Calculated properties

| Formula | Space group | Case | Functional | Remark | Result |
|---|---|---|---|---|---|
| reaction Mo(PhEt)2* → Mo(PhEt)* + PhEt* on Mo(110) precovered with 9.1 NH per nm² | - | 1.75 nm² cell, PhEt: ethylbenzene | harmonic transition-state theory on r2SCAN+rVV10//rev-vdW-DF2 | the same calculation in rev-vdW-DF2 missed its lab check on clean surfaces' barriers; the layer has a lower arrangement that the search missed; the path may rise further; only an estimate, as no saddle converged; may be too fast, as any rise to the separated fragments isn't counted | log10 of the reaction probability per collision from the gas (300 °C, if the layer doesn't block it) -8.3 |
| product complex (PC) for the ligand exchange SiH2(OCH3)2(g) + AlH3(g) → SiH3OCH3(g) + AlH2(CH3O)(g) | - | singlet | ωB97X-D3(BJ) | - | entropy at 298 K and 1 bar relative to the separated reactants -157.9 J/(mol K); O-Al distance (additional bond between the two reactants) 1.86 Å; O-Al Mayer bond order (additional bond between the two reactants) 0.58; total Hirshfeld charge on the first reactant's atoms 0.03 e |
| clean β-Si3N4(10-10) slab | - | Cl atom (bonded to B) of intact adsorbed BCl3, coverage 0.76 per nm² | r2SCAN ΔSCF on r2SCAN+rVV10 geometries | not checked against measurements; at best metastable, as a reacted form is lower; a bond of the surface opens | core-level Cl 2p3/2 binding-energy shift (relative to Cl bonded to B in gaseous BCl3) -0.51 eV; initial-state part of the Cl 2p3/2 shift (relative to Cl bonded to B in gaseous BCl3) 0.67 eV; final-state (screening) part of the Cl 2p3/2 shift (relative to Cl bonded to B in gaseous BCl3) -1.18 eV |
| one Ir atom filling a single Al vacancy in the top atomic layer of the Al-terminated (100) facet of NiAl | - | - | BEEF-vdW on rescaled rev-vdW-DF2 geometries | the same calculation in rev-vdW-DF2 missed its lab check on pure metals | segregation energy (from the like site 5.7 Å deep, negative if this site is favored) -1.45 eV |
| gold dialuminide | Fm-3m, #225 | substitutional Pt on the Al site | PBEsol on r2SCAN geometries | not checked against measurements | solution energy (against bulk Pt and bulk Al) 0.55 eV |
| Si2H6* → SiH3SiH2* + H* elementary reaction on Si-terminated IrSi ((011) facet, axes b < a < c) with an Cl precoverage of 8.9 per nm² | - | 1.57 nm² cell | rev-vdW-DF2 | this method missed its lab check on clean surfaces' barriers; it binds differently on the clean surface | energy of the transition state less that on the clean surface, both relative to the gas 0.54 eV |
| gas-phase oxidative addition Ru(cod)(CO)2 + SiH2Cl2 → RuH(SiHCl2)(cod)(CO)2 | - | cod: 1,5-cyclooctadiene | PBE0-D3(BJ)//ωB97X-D3(BJ) | the same calculation in ωB97M-V missed its lab check on transition metals' reaction enthalpies | reaction enthalpy at 298 K -155.4 kJ/mol |
| otherwise clean Al0.25Ga0.75N(10-10) surface | - | reaction Mg(C5H5)2(g) + NH2* → NH(MgC5H5)* + C5H6(g) (exchange with a surface group; the two bonds swap partners) at a surface Ga atom, a neighbouring N bears H, 1.29 nm² cell | rev-vdW-DF2//r2SCAN+rVV10 | not checked against measurements; a higher saddle may lie on the way; crowded by its periodic images; one random arrangement of the alloy; the saddle covers only a later part of the step; the saddle covers only part of the step | reverse barrier (from the adsorbed products) 0.63 eV |
| Mo interstitial in a-Ta3N5 | - | mean over cells' lowest sites | r2SCAN+rVV10 on r2SCAN geometries | not checked against measurements; a learned potential made the glass; charge or spin leaves the guest in some cells; a charge between them is left out, as it didn't stay on the guest | transition level above valence band (+2/0) 1.42 eV |
| a shorted capacitor of tetragonal (P4mm) PbZr0.5Ti0.5O3 (001) between Pd(001) electrodes | - | 17 cation planes thick, ending in PbO, ordered alloy, fcc Pd strained to fit the film, single domain | RPBE on r2SCAN+rVV10 geometries | not checked against measurements; an interface reacted | out-of-plane electric field in the film (negative if it opposes the polarization) 0.6 MV/cm |
| SiH2(NEt2)2 adsorbed on Ge(100)-(2×1), with one OH and one H on each dimer, and every OH on the same side of the row | - | coverage 0.39 per nm², intact | HSE06-D3//r2SCAN+rVV10 | not checked against measurements; at best metastable, as a reacted form is lower in r2SCAN+rVV10 | adsorption energy (negative if bound) -0.90 eV |
| non-crystalline In–Ga–Zn oxide with [In]:[Ga]:[Zn] = 2:3:1 | - | O atom (bonded to 1 In and 2 Ga; 2.62 Å from the defect) at interstitial H (charge -1; as a hydroxyl; nearest metals Ga at 2.3 Å, Zn at 2.5 Å, In at 2.6 Å, Ga at 3.1 Å and In at 3.1 Å) | r²SCAN | such values missed their lab check; a learned potential made the glass; metals trap two of the electrons, and in HSE06 such forms are almost never as stable as charge +1; includes a lasting rearrangement of the glass | quadrupole coupling C_Q of ¹⁷O 5.90 MHz; field-gradient asymmetry η 0.19 |
| hydroxylated monoclinic HfO2(-111), with 2.3 terminal OH and 2.3 bridging OH per nm² | - | reaction O-H* + AsCl3 → O-AsCl2* + HCl (first ligand exchange), 1.31 nm² cell | HSE06-D3(BJ)//r2SCAN+rVV10 | r2SCAN+rVV10 missed its lab check on barriers; the reference surface relaxed to a lower form; the surface rearranged as it relaxed | activation barrier (from the adsorbed state) 0.51 eV; transition-state energy (relative to the separated reactants) -1.08 eV; reverse barrier (from the adsorbed products) 0.24 eV; overall barrier (largest rise from any state to a later one, desorption included) 0.71 eV |
| gas-phase protonolysis of CpTa(CO)4 by HI, giving TaI(CO)4 and CpH | - | - | r2SCAN-D4//ωB97X-D3(BJ) | the same calculation in ωB97M-V missed its lab check on transition metals' reaction enthalpies | reaction enthalpy at 298 K 84.7 kJ/mol |
| surface reaction Si2Cl6* → SiCl2SiCl3* + Cl* over Si-terminated CoSi2(111) with a preadsorbed ethylcyclopentadienyl density of 2.7 per nm² | - | 1.49 nm² cell | harmonic transition-state theory on RPBE//rev-vdW-DF2 | the barrier may be too high, as the path starts above the reactants' lowest state; the layer rearranges into a higher form than its reference, and a lower one may exist; the barrier may be too low, as DFT didn't follow the whole path; may be too fast, as any rise to the separated fragments isn't counted; the reactant is unbound in this method, so this means little | log10 of the forward rate constant in s⁻¹ (200 °C) -15.2; log10 of the forward rate constant in s⁻¹ (300 °C) -10.2; log10 of the forward rate constant in s⁻¹ (400 °C) -6.7 |
| elemental ruthenium | P6_3/mmc, #194 | randomly placed In atoms on Ru sites, 3.1 per 100 lattice sites, atoms at rest, averaged over directions | PBEsol + Kubo-Greenwood | - | residual resistivity 21.6 μΩ cm; residual resistivity per defect concentration 6.9 μΩ cm per % of sites |